AmAtF (P4/nmm) was studied in r²SCAN+rVV10, where its electron DOS effective mass equals 0.22 m_e, its electron effective density of states (Nc) at 300 K equals 2.7e+18 per cm³, its splitting between the lowest CB and the next like-spin CB equals 0.40 eV, its hole density-of-states effective mass equals 42 m_e, its effective valence band density of states (300 K) equals 6.7e+21 per cm³ and its valence-band separation E_v1 − E_v2 within the VBM spin channel equals 0.00 eV.
TiC5H5Cl3 (P21/m) was studied in r²SCAN+rVV10, where its electron DOS effective mass equals 15 m_e, its electron effective density of states (Nc) at 300 K equals 1.4e+21 per cm³, its ΔE to next CB equals 0.00 eV, its valence-band hole effective mass equals 4.6 m_e, its hole density-of-states effective mass equals 8.3 m_e and its effective valence band density of states (300 K) equals 6e+20 per cm³.
TlAgMgF6 (P42nm) was studied in DFT-r2SCAN, where its electron DOS effective mass equals 0.59 m_e, its electron effective density of states (Nc) at 300 K equals 1.1e+19 per cm³, its ΔE to next CB equals 1.03 eV, its valence-band hole effective mass equals 4.6 m_e, its hole density-of-states effective mass equals 18 m_e and its effective valence band density of states (300 K) equals 1.9e+21 per cm³.
MnCrTiP3O12 (R3c) was studied in r²SCAN+U, where its electron DOS effective mass equals 17 m_e, its electron effective density of states (Nc) at 300 K equals 1.7e+21 per cm³, its splitting between the lowest CB and the next like-spin CB equals 0.00 eV, its ΔE from CBM to opposite-spin CBM equals 0.01 eV, its valence-band hole effective mass equals 6.0 m_e and its hole density-of-states effective mass equals 6.2 m_e.